When lanthanum barium niobium oxide (LaBa2NbO6) [Amm2] (keeping the LaPb2NbO6 lattice) is calculated with HSE06@PBE, the calculated energy gap is 4.60 eV.
We ran DFT (PBE) on cadmium tin phosphide [P-4m2] (at p = 2 GPa) and found that its unit-cell edge length a is 4.115 Å, its c-axis lattice parameter is 5.990 Å, its ρ is 4.798 g/cm³, its average nearest-neighbor distance is 2.544 Å and its average distance from the Sn site to its 4 nearest neighbors is 2.543 Å. In the lab, CdSnP2 (chalcopyrite, I-42d) at ambient pressure shows a density of 4.86 g/cm³ (from lattice constants).